DFT results

* BaBi2O6 (P-31m): GGA-PBEsol calculated E_gap 1.5 eV [lab value: optical gap 1.93 eV (diffuse reflectance)]
* (001)-oriented LaAu4 surface (I4/mmm), thickness t = 4.8 Å: r²SCAN+SOC calculated E_gap 0.0 eV
* MoGeSi (P4/nmm): r²SCAN+SOC (remark: doubtful: it includes the strain energy of another functional's geometry) formation energy -0.3 eV per atom
* (100)-oriented YAgS2 surface (C2), thickness t = 16.6 Å: HSE EA 4.1 eV
* InGaZnO4 (indium gallium zinc oxide) (R3m), Sc_Zn defect, 1/4 substitution: HSE calculated largest E_g near the Fermi energy 2.881 eV, calculated energy gap between occupied and unoccupied states 0.000 eV [lab value: undoped InGaZnO4 (R-3m): band gap 3.5 eV (single crystal)]
* (010)-oriented YNbN2O surface (Pmc21), thickness t = 12.3 Å: GGA-PBEsol γ_surf 0.9 J m-2
* ordered In0.25Al0.75P (Cm): HSE atomic volume 22 Å^3/atom
* ordered Cd0.5Zn0.5S0.75Se0.25 (Amm2), Hg_Zn defect, 1/8 substitution: HSE12 calculated largest E_g near the Fermi energy 2.240 eV, calculated energy gap between occupied and unoccupied states 2.240 eV
* Hf2ZrSn2Se10 (P-3m1), S substituting for Se (site 5 of 5), 1 in 30: HSE06+D3(BJ) calculated largest E_g near the Fermi energy 0.892 eV, calculated energy gap between occupied and unoccupied states 0.892 eV
* (11-20)-oriented BaMgAsH surface (P3m1), thickness t = 6.8 Å: HSE calculated smallest direct gap 2.374 eV
* ordered GeS0.25Se0.75 (Pc), Va_Ge^× defect (site 2 of 4), 32-atom host supercell, chemical potentials taken from the elemental phases: rVV10 E_form 1.5 eV
* VMoPt4Si6 (Pm): GGA-PBEsol density of states within about 0.4 eV of the Fermi energy 0.234 states/eV per atom
* (110)-oriented Ti3Ru2 surface (P4/mmm), thickness t = 8.6 Å: r²SCAN work function 4.4 eV
* ZnAs2 (zinc diarsenide) (Pna21): r²SCAN formation energy -0.2 eV per atom [lab value: ZnAs2 (P21/c): formation enthalpy -7.6 kcal/mol (298 K)]
* CaAuIn (Pnma): HSE density of states within about 0.4 eV of the Fermi energy 0.352 states/eV per atom
* (010)-oriented ordered CsCuS0.5Se0.5 surface (Amm2), thickness t = 8.0 Å: HSE12s calculated smallest direct gap 1.353 eV
* Mg3Zn3S4Te2 (P3m1), Va_Mg^× defect (site 3 of 3), calculated in a cell of 36 atoms: r²SCAN mean outward NN displacement Δr around the defect -0.243 Å, maximum change in position of a host atom 0.298 Å
* (100)-oriented Fr2SnI4 surface (I4/mmm), thickness t = 12.3 Å: PET-MAD-S 1.6 (machine-learned potential) γ_surf 0.1 J m-2
* Sc3HfCu2 (P4/mmm): r²SCAN density of states within about 0.2 eV of the Fermi energy 0.852 states/eV per atom
* LiRuBi2O6 (P21/c), Va_Li^× defect, 40-atom host supercell, chemical potentials taken from the elemental phases: MACE-MPA-0+D3(BJ) (machine-learned potential) (remark: not the ground state) E_form 3.8 eV
* MgH2OCl2 (Pnma): GGA-PBEsol formation energy -1.6 eV per atom [lab value: formation enthalpy -966.16 kJ/mol (298 K)]
* (001)-oriented Y3Fe4Ga4 surface (I-43m), thickness t = 7.3 Å: r²SCAN net spin moment 0.7 μ_B/atom
* Hf3VN (Cmcm): r²SCAN incompressibility 160 GPa
* HfO2 (hafnium dioxide) (P42/nmc), vanadium replacing Hf, doped with 6.25% vanadium: vdW-DF-cx (remark: doubtful) calculated largest E_g near the Fermi energy 2.639 eV [lab value: undoped HfO2 (phase not stated): band gap 6.0 eV]
* (001)-oriented ordered Sr0.8Ca0.2O surface (I4/m), thickness t = 5.1 Å: WC (remark: doubtful) calculated E_gap 3.4 eV
* (010)-oriented ordered W0.5Mo0.5Ge2 surface (Cmmm), thickness t = 8.2 Å: GGA-PBEsol γ_surf 1.7 J m-2
* (11-20)-oriented V3Cr4 surface (R3m), thickness t = 8.1 Å: HISS calculated E_gap 0.0 eV
* Mg3Zn8Al (Cm), Al_Zn^× defect (site 2 of 4), calculated in a cell of 36 atoms: GGA-PBEsol density of states within about 0.4 eV of the Fermi energy 0.294 states/eV per atom
* (110)-oriented ZrPtPdIn surface (F-43m), thickness t = 9.3 Å: HSE12+SOC density of states within about 0.2 eV of the Fermi energy 0.396 states/eV per atom
* CuS2C2O6F6 (P-1), sheet, 1 layer: r²SCAN+D3(BJ) mean nearest-neighbour (NN) spacing 1.424 Å, out-of-plane distance between the outermost atoms 7.911 Å, a 4.750 Å, b-axis length 4.910 Å
* Ga7AlN5As3 (Cm), Va_As^× defect (site 3 of 3), calculated in a cell of 32 atoms: r²SCAN mean outward NN displacement Δr around the defect -0.441 Å, maximum change in position of a host atom 1.479 Å
* (11-20)-oriented Hf2GaN surface (R-3m), thickness t = 6.4 Å: r²SCAN density of states within about 0.2 eV of the Fermi energy 0.531 states/eV per atom